Calculated properties

* Sn-doped AlAs (F-43m, 3.4×10²⁰ cm⁻³, 1.56% of Al sites substituted), periodic array of neutral dopants, at the undoped r2SCAN lattice, site symmetry -43m: r²SCAN (remark: not checked against measurements) average distance from Sn to its nearest neighbors 2.624 Å, displacement Δr of Sn relative to the host lattice site 0.00 Å, average nearest-neighbor distance of the replaced atom in the undoped crystal 2.459 Å